According to PBEsol, LaRh2P2 (I4/mmm, #139) has a near-Fermi-level density of states (DOS, window half-width ≈ 0.2 eV) of 0.747 states/eV per atom, a Voigt–Reuss–Hill shear modulus of 41.33 GPa, a VRH Young's modulus of 109.6 GPa, a C11 of 248.8 GPa, a C12 of 106.0 GPa and a C13 of 89.58 GPa.